First-principles data

With GGA-PBEsol, we obtain for MgZnSi2N4 (space group Pc, monoclinic) a mixing energy relative to MgSiN2 and ZnSiN2 in the Pna21 structure of -3.156 meV atom⁻¹.